Calculations on the complex formed by interstitial hydrogen and interstitial hydrogen (H_{i}–H_{i}) in quartz (silica) (P3221, no. 154) (global-minimum configuration found for each charge state) with DFT-HSE06 (remark: not checked against measurements) yield a hydrostatic strain-induced shift in formation energy for charge state q = 0 at ΔV/V = -1.5% of 48 meV, a hydrostatic strain-induced shift in formation energy for charge state q = 0 at ΔV/V = +1.5% of -43 meV, a ΔE_form (-2% biaxial strain, (001) plane, q = 0) of 129 meV, a ΔE_form (+2% biaxial strain, (001) plane, q = 0) of -94 meV, a formation enthalpy change of the defect in charge state 0 with uniaxial loading along [100] to -1% strain, preferred orientation of 23 meV and a formation enthalpy change of the defect in charge state 0 with uniaxial loading along [100] to +1% strain, preferred orientation of -39 meV.
With DD-PBE0, we obtain for a peroxo defect of charge +2 arising from hole self-trapping in noncrystalline In-Ga oxide (In:Ga molar ratio 2:1) (located within a few Å of an O atom contributing to the VBM, whose bonds to In were originally 2.06, 2.10 and 2.28 Å long) (remark: a learned potential made the glass; not checked against measurements, and a related check on crystals missed; one site in one model) an Ec − ε(0/2+) of 1.66 eV and an ε(0/2+) − Ev of 1.51 eV.
Calculations on a C atom (bonded to H and 2 C; one of 2 alike) of intact adsorbed MgCp2 on bare Ru(0001) (coverage 0.99 per nm²) with RPBE ΔSCF on r²SCAN+rVV10 geometries (remark: not checked against measurements; partly dissociated, with a bond stretched by over 18%) yield a core-level C 1s binding-energy shift (relative to C bonded to H, 2 C and Mg in gaseous MgCp2, after adding the adsorbate-free surface's work function) of -0.73 eV.
Calculations on the gas-phase DI process e⁻ + GaF(OH) → 2e⁻ + GaF⁺ + OH with PBE0-D3(BJ)//ωB97X-D3(BJ) (remark: not checked against measurements) yield a thermochemical reaction threshold ΔE(0 K) of 12.38 eV.
With unimolecular rate theory on ωB97M(2)//PBE0-D3(BJ), we obtain for gaseous SiI2 (10 Pa diluted in 100 Pa N2) (remark: the same calculation in ωB97M-V missed its lab check on main-group rates) a log10 of the upper limit to the total single-step unimolecular decomposition rate in s⁻¹ at 100 °C of -28.0, a log10 of the upper limit to the total single-step unimolecular decomposition rate in s⁻¹ at 200 °C of -20.1, a log10 of the upper limit to the total single-step unimolecular decomposition rate in s⁻¹ at 300 °C of -15.0 and a log10 of the upper limit to the total single-step unimolecular decomposition rate in s⁻¹ at 400 °C of -11.5.
Calculations on a freestanding HfO2 membrane with (001) faces and 6 cation layers, derived from the monoclinic P21/c polymorph (NH3 adsorbed on both faces, 1 per 26 Å² on each) with r²SCAN on r²SCAN+rVV10 geometries (remark: not checked against measurements; sensitive to the arrangement of H) yield an absolute value of the vacuum-level discontinuity across the film of 0.18 eV.
Calculations on a Ga atom (in Cl2Ga; bonded to 2 Cl, and to 2 O of the surface) of reacted GaCl3 (split into Cl2Ga (on O) and Cl (on Zn)) on amorphous InGaZnO4 bearing 6.9 OH groups per square nanometer (0.86 nm⁻² coverage) with r²SCAN ΔSCF on r²SCAN+rVV10 geometries (remark: its lab check passed, but had no case like this; one small patch, and a learned potential made the glass; the surface is metastable, as it has a lower form; other products may be lower) yield a binding energy offset of the gallium 2p3/2 photoemission peak from the substrate's own peak of 1.70 eV, an initial-state Ga 2p3/2 chemical shift referenced to the substrate signal of 1.38 eV and a final-state term of ΔEB(Ga 2p3/2) relative to the substrate peak of 0.32 eV.
With r²SCAN-D4//PBE0-D3(BJ), we obtain for the gas-phase reaction SiH3(NHMe) → SiH4 + HN=CH2 (remark: not checked against measurements) a ΔH^‡(298 K), single step of 317.2 kJ/mol.